First-principles data

At the r2SCAN+rVV10 level, HfGeS3 (Pnma, No. 62) shows a Pugh's ratio B/G of 1.55, a longitudinal speed of sound of 3.23 km s⁻¹, a vt of 1.90 km s⁻¹, a Debye-averaged speed of sound of 2.11 km s⁻¹, a θ_Debye of 221 K and a minimal lattice thermal conductivity (k_min) of 0.48 W/(m·K).

At the r²SCAN level, Mg3RhIn3 (P6_3/mmc, No. 194) (remark: metallic, and in good metals electrons carry most of the heat) shows a Pugh's ratio B/G of 2.17, a longitudinal speed of sound of 3.81 km s⁻¹, a vt of 2.04 km s⁻¹, a Debye-averaged speed of sound of 2.27 km s⁻¹, a θ_Debye of 246 K and a minimal lattice thermal conductivity (k_min) of 0.58 W/(m·K).

According to r2SCAN+U, Zn3CoAl8O16 (P-4m2) has a Pugh's ratio B/G of 1.98, a longitudinal speed of sound of 8.83 km s⁻¹, a vt of 4.85 km s⁻¹, a Debye-averaged speed of sound of 5.41 km s⁻¹, a θ_Debye of 762 K and a minimal lattice thermal conductivity (k_min) of 2.3 W/(m·K).

According to r²SCAN, PrAlH6 (R-3m, No. 166) has a Pugh's ratio B/G of 1.39, a longitudinal speed of sound of 6.10 km s⁻¹, a vt of 3.69 km s⁻¹, a Debye-averaged speed of sound of 4.08 km s⁻¹, a θ_Debye of 575 K and a minimal lattice thermal conductivity (k_min) of 1.7 W/(m·K).

According to r²SCAN, MoCr2C (Cmcm) (remark: metallic, and in good metals electrons carry most of the heat) has a Pugh's ratio B/G of 2.01, a longitudinal speed of sound of 7.97 km s⁻¹, a vt of 4.36 km s⁻¹, a Debye-averaged speed of sound of 4.86 km s⁻¹, a θ_Debye of 662 K and a minimal lattice thermal conductivity (k_min) of 1.9 W/(m·K).

According to r²SCAN, Ba2MgGa3Al4 (P-4m2, No. 115) (remark: metallic, and in good metals electrons carry most of the heat) has a Pugh's ratio B/G of 1.31, a longitudinal speed of sound of 4.87 km s⁻¹, a vt of 3.00 km s⁻¹, a Debye-averaged speed of sound of 3.31 km s⁻¹, a θ_Debye of 344 K and a minimal lattice thermal conductivity (k_min) of 0.74 W/(m·K).

At the r²SCAN level, CuAgAuAl (F-43m, No. 216) (remark: metallic, and in good metals electrons carry most of the heat) shows a Pugh's ratio B/G of 4.59, a longitudinal speed of sound of 4.06 km s⁻¹, a vt of 1.67 km s⁻¹, a Debye-averaged speed of sound of 1.89 km s⁻¹, a θ_Debye of 228 K and a minimal lattice thermal conductivity (k_min) of 0.68 W/(m·K).

At the r²SCAN level, Yb (Im-3m) (remark: metallic, and in good metals electrons carry most of the heat) shows a Pugh's ratio B/G of 1.31, a longitudinal speed of sound of 2.27 km s⁻¹, a vt of 1.40 km s⁻¹, a Debye-averaged speed of sound of 1.54 km s⁻¹, a θ_Debye of 142 K and a minimal lattice thermal conductivity (k_min) of 0.27 W/(m·K). In the lab, Yb (Fm-3m) shows a transverse speed of sound of 1.12 km/s and a Debye temperature of 118 K (0 K, calorimetric). In the lab, Yb (fcc, Fm-3m) shows a longitudinal speed of sound of 1820 m/s.

According to r²SCAN, BiMnS2Br (C2/m, No. 12) has a Pugh's ratio B/G of 1.64, a longitudinal speed of sound of 3.63 km s⁻¹, a vt of 2.11 km s⁻¹, a Debye-averaged speed of sound of 2.34 km s⁻¹, a θ_Debye of 242 K and a minimal lattice thermal conductivity (k_min) of 0.53 W/(m·K).

At the r2SCAN+U level, NiCr2O4 (Ima2) shows a Pugh's ratio B/G of 2.97, a longitudinal speed of sound of 7.32 km s⁻¹, a vt of 3.53 km s⁻¹, a Debye-averaged speed of sound of 3.96 km s⁻¹, a θ_Debye of 542 K and a minimal lattice thermal conductivity (k_min) of 1.7 W/(m·K).

At the r²SCAN level, V3Te (Pm-3n, No. 223) (remark: metallic, and in good metals electrons carry most of the heat) shows a Pugh's ratio B/G of 1.79, a longitudinal speed of sound of 6.45 km s⁻¹, a vt of 3.65 km s⁻¹, a Debye-averaged speed of sound of 4.06 km s⁻¹, a θ_Debye of 495 K and a minimal lattice thermal conductivity (k_min) of 1.3 W/(m·K).

At the r²SCAN level, FeNiSi4 (R-3m, No. 166) (remark: metallic, and in good metals electrons carry most of the heat) shows a Pugh's ratio B/G of 2.52, a longitudinal speed of sound of 7.62 km s⁻¹, a vt of 3.88 km s⁻¹, a Debye-averaged speed of sound of 4.35 km s⁻¹, a θ_Debye of 554 K and a minimal lattice thermal conductivity (k_min) of 1.6 W/(m·K).

At the r²SCAN level, CaIn2N2 (R-3m, No. 166) shows a Pugh's ratio B/G of 3.00, a longitudinal speed of sound of 4.89 km s⁻¹, a vt of 2.35 km s⁻¹, a Debye-averaged speed of sound of 2.64 km s⁻¹, a θ_Debye of 314 K and a minimal lattice thermal conductivity (k_min) of 0.85 W/(m·K).

At the r²SCAN level, Lu(CH3ON)2(HCO2)3 (C2, No. 5) shows a Pugh's ratio B/G of 2.46, a longitudinal speed of sound of 4.78 km s⁻¹, a vt of 2.45 km s⁻¹, a Debye-averaged speed of sound of 2.75 km s⁻¹, a θ_Debye of 385 K and a minimal lattice thermal conductivity (k_min) of 1.2 W/(m·K).

According to r²SCAN, ScZnGaSn (Pmmm, No. 47) (remark: metallic, and in good metals electrons carry most of the heat) has a Pugh's ratio B/G of 2.27, a longitudinal speed of sound of 4.30 km s⁻¹, a vt of 2.27 km s⁻¹, a Debye-averaged speed of sound of 2.53 km s⁻¹, a θ_Debye of 284 K and a minimal lattice thermal conductivity (k_min) of 0.70 W/(m·K).

According to r²SCAN, YbAuCd (Pnma, No. 62) (remark: metallic, and in good metals electrons carry most of the heat) has a Pugh's ratio B/G of 2.76, a longitudinal speed of sound of 2.99 km s⁻¹, a vt of 1.48 km s⁻¹, a Debye-averaged speed of sound of 1.66 km s⁻¹, a θ_Debye of 174 K and a minimal lattice thermal conductivity (k_min) of 0.41 W/(m·K).

According to r²SCAN, AgZn3Al (Cm, No. 8) (remark: metallic, and in good metals electrons carry most of the heat) has a Pugh's ratio B/G of 3.42, a longitudinal speed of sound of 4.24 km s⁻¹, a vt of 1.94 km s⁻¹, a Debye-averaged speed of sound of 2.19 km s⁻¹, a θ_Debye of 264 K and a minimal lattice thermal conductivity (k_min) of 0.74 W/(m·K).

At the r²SCAN level, Hf2ZrPd4As4 (Pm, No. 6) (remark: metallic, and in good metals electrons carry most of the heat) shows a Pugh's ratio B/G of 2.44, a longitudinal speed of sound of 4.63 km s⁻¹, a vt of 2.38 km s⁻¹, a Debye-averaged speed of sound of 2.67 km s⁻¹, a θ_Debye of 303 K and a minimal lattice thermal conductivity (k_min) of 0.76 W/(m·K).

According to r2SCAN+U, Bi2ZnCoO6 (R3) has a Pugh's ratio B/G of 2.34, a longitudinal speed of sound of 4.63 km s⁻¹, a vt of 2.42 km s⁻¹, a Debye-averaged speed of sound of 2.70 km s⁻¹, a θ_Debye of 353 K and a minimal lattice thermal conductivity (k_min) of 1.0 W/(m·K).

According to r²SCAN, TiNbCo2 (P4/mmm, No. 123) (remark: metallic, and in good metals electrons carry most of the heat) has a Pugh's ratio B/G of 2.25, a longitudinal speed of sound of 6.09 km s⁻¹, a vt of 3.22 km s⁻¹, a Debye-averaged speed of sound of 3.59 km s⁻¹, a θ_Debye of 444 K and a minimal lattice thermal conductivity (k_min) of 1.2 W/(m·K).

According to r²SCAN, Mg2Co3Cu (R-3m, No. 166) (remark: metallic, and in good metals electrons carry most of the heat) has a Pugh's ratio B/G of 1.87, a longitudinal speed of sound of 5.66 km s⁻¹, a vt of 3.16 km s⁻¹, a Debye-averaged speed of sound of 3.52 km s⁻¹, a θ_Debye of 440 K and a minimal lattice thermal conductivity (k_min) of 1.2 W/(m·K).

According to r²SCAN, YCo3C (Pm-3m, No. 221) (remark: metallic, and in good metals electrons carry most of the heat) has a Pugh's ratio B/G of 2.11, a longitudinal speed of sound of 5.85 km s⁻¹, a vt of 3.15 km s⁻¹, a Debye-averaged speed of sound of 3.52 km s⁻¹, a θ_Debye of 453 K and a minimal lattice thermal conductivity (k_min) of 1.3 W/(m·K).

According to r²SCAN, Ti2AgZn (P4mm, No. 99) (remark: metallic, and in good metals electrons carry most of the heat) has a Pugh's ratio B/G of 2.35, a longitudinal speed of sound of 5.18 km s⁻¹, a vt of 2.70 km s⁻¹, a Debye-averaged speed of sound of 3.02 km s⁻¹, a θ_Debye of 355 K and a minimal lattice thermal conductivity (k_min) of 0.92 W/(m·K).

At the r2SCAN+rVV10 level, Ba5Sb4 (Cmce, No. 64) shows a Pugh's ratio B/G of 1.99, a longitudinal speed of sound of 3.13 km s⁻¹, a vt of 1.72 km s⁻¹, a Debye-averaged speed of sound of 1.91 km s⁻¹, a θ_Debye of 166 K and a minimal lattice thermal conductivity (k_min) of 0.31 W/(m·K).

According to r2SCAN+U, ilmenite-type manganese metagermanate (R-3, No. 148) has a Pugh's ratio B/G of 2.64, a longitudinal speed of sound of 7.05 km s⁻¹, a vt of 3.54 km s⁻¹, a Debye-averaged speed of sound of 3.97 km s⁻¹, a θ_Debye of 540 K and a minimal lattice thermal conductivity (k_min) of 1.6 W/(m·K). When it is measured, the longitudinal speed of sound is 6.96 km/s (ilmenite structure, polycrystal) and the transverse speed of sound is 3.61 km/s (ilmenite structure, polycrystal). When MnGeO3 (orthopyroxene (enstatite type), Pbca) is measured, the Debye temperature is 230 K (calorimetric, from heat capacity between 15.6 and 29 K).

According to r2SCAN+rVV10, C12H17OP (P2_1, No. 4) has a Pugh's ratio B/G of 3.38, a longitudinal speed of sound of 3.59 km s⁻¹, a vt of 1.65 km s⁻¹, a Debye-averaged speed of sound of 1.86 km s⁻¹, a θ_Debye of 271 K and a minimal lattice thermal conductivity (k_min) of 0.91 W/(m·K).

At the r²SCAN level, Cs3Mn2H9 (P63/mmc) shows a Pugh's ratio B/G of 1.91, a longitudinal speed of sound of 2.62 km s⁻¹, a vt of 1.45 km s⁻¹, a Debye-averaged speed of sound of 1.62 km s⁻¹, a θ_Debye of 178 K and a minimal lattice thermal conductivity (k_min) of 0.42 W/(m·K).

At the r²SCAN level, LaPd8Al4 (I4/mmm, No. 139) (remark: metallic, and in good metals electrons carry most of the heat) shows a Pugh's ratio B/G of 2.88, a longitudinal speed of sound of 4.90 km s⁻¹, a vt of 2.39 km s⁻¹, a Debye-averaged speed of sound of 2.68 km s⁻¹, a θ_Debye of 317 K and a minimal lattice thermal conductivity (k_min) of 0.85 W/(m·K).

At the r²SCAN level, CsIn3O5 (Pnma) shows a Pugh's ratio B/G of 2.55, a longitudinal speed of sound of 4.52 km s⁻¹, a vt of 2.30 km s⁻¹, a Debye-averaged speed of sound of 2.57 km s⁻¹, a θ_Debye of 306 K and a minimal lattice thermal conductivity (k_min) of 0.81 W/(m·K).

According to r²SCAN, Nb3Fe8Cu (R3m, No. 160) (remark: metallic, and in good metals electrons carry most of the heat) has a Pugh's ratio B/G of 1.76, a longitudinal speed of sound of 5.76 km s⁻¹, a vt of 3.27 km s⁻¹, a Debye-averaged speed of sound of 3.64 km s⁻¹, a θ_Debye of 459 K and a minimal lattice thermal conductivity (k_min) of 1.2 W/(m·K).

At the r²SCAN level, Mo2AlSi (P4mm, No. 99) (remark: metallic, and in good metals electrons carry most of the heat) shows a Pugh's ratio B/G of 1.52, a longitudinal speed of sound of 7.40 km s⁻¹, a vt of 4.38 km s⁻¹, a Debye-averaged speed of sound of 4.86 km s⁻¹, a θ_Debye of 593 K and a minimal lattice thermal conductivity (k_min) of 1.5 W/(m·K).

At the r²SCAN level, Sc4In2O (I4/mmm) (remark: metallic, and in good metals electrons carry most of the heat) shows a Pugh's ratio B/G of 1.92, a longitudinal speed of sound of 5.35 km s⁻¹, a vt of 2.97 km s⁻¹, a Debye-averaged speed of sound of 3.31 km s⁻¹, a θ_Debye of 360 K and a minimal lattice thermal conductivity (k_min) of 0.84 W/(m·K).